Simulation summary

According to r2SCAN+rVV10, IrLa6P2Se3 (C2/m) has a free-carrier plasma frequency of 2.05 eV, an rms electron group velocity at E_F of 3.12 ×10⁵ m/s, a product of electrical resistivity ρ and carrier mean free path λ of 40.2 ×10⁻¹⁶ Ω m², a minimum plasma frequency of 1.39 eV, a plasma frequency along the direction where it is highest of 2.38 eV and a resistivity × MFP along the best axis of 28.7 ×10⁻¹⁶ Ω m².
At the r2SCAN+U level, Al2YbCeO6 (Imm2) shows a free-carrier plasma frequency of 0.18 eV, an rms electron group velocity at E_F of 0.11 ×10⁵ m/s, a product of electrical resistivity ρ and carrier mean free path λ of 182 ×10⁻¹⁶ Ω m², a minimum plasma frequency of 0.11 eV, a plasma frequency along the direction where it is highest of 0.25 eV and a resistivity × MFP along the best axis of 99.6 ×10⁻¹⁶ Ω m².